First-principles data

Within rev-vdW-DF2, the band of the Si-O stretch of O bonded to Hf and Si (mixed with the Hf-O stretch of O bonded to Hf and Si; one mode per cell) at the reacting site before the step O-HfI3* + H → O-HfI2* + HI (earlier: HfI4 binds at O-H and loses I as HI) on α-cristobalite SiO$_2$(101) surface with 4.9 single silanol groups per nm² (1.6 nm² cell) (remark: such values missed their lab check in r2SCAN+rVV10) is found to have a harmonic vibrational frequency of 988 cm^-1.